{"formula": "trigonal Sc4TiMnPt6", "sg": "P-3m1", "xc": "PET-OMat-S (machine-learned potential)", "wavenumber of the lowest-lying optical phonon at the Brillouin zone centre (negative if imaginary) [1/cm]": 21.86}
{"formula": "rhombohedral ScInN2", "sg": "R-3m", "case": "constrained to the YScN2 lattice", "xc": "PET-MAD-S 1.6 (machine-learned potential)", "wavenumber of the lowest-lying optical phonon at the Brillouin zone centre (negative if imaginary) [1/cm]": 119.3}
{"formula": "Ta3As2", "sg": "P4/m", "xc": "SevenNet-l3i5 (machine-learned potential)", "wavenumber of the lowest-lying optical phonon at the Brillouin zone centre (negative if imaginary) [1/cm]": 28.26}
{"formula": "tetragonal CrSb2O6", "sg": "P42/mnm", "xc": "PET-OMat-S (machine-learned potential)", "wavenumber of the lowest-lying optical phonon at the Brillouin zone centre (negative if imaginary) [1/cm]": 68.49}
{"formula": "monoclinic Hf2Mn", "sg": "C2/m", "xc": "DFT (PBEsol)", "wavenumber of the lowest-lying optical phonon at the Brillouin zone centre (negative if imaginary) [1/cm]": 74.00}
{"formula": "monoclinic MgZn3O4", "sg": "Pm", "case": "+1.5% [001] uniaxial strain, lateral dimensions fixed", "xc": "DFT (PBEsol)", "wavenumber of the lowest-lying optical phonon at the Brillouin zone centre (negative if imaginary) [1/cm]": 91.85}
{"formula": "tetragonal Cd4MnSe4Te", "sg": "I-4", "xc": "PET-OMat-S (machine-learned potential)", "wavenumber of the lowest-lying optical phonon at the Brillouin zone centre (negative if imaginary) [1/cm]": 41.54}
{"formula": "rhombohedral LiScSeTe", "sg": "R3m", "xc": "PET-OMat-S+D3(BJ) (machine-learned potential)", "wavenumber of the lowest-lying optical phonon at the Brillouin zone centre (negative if imaginary) [1/cm]": 46.68}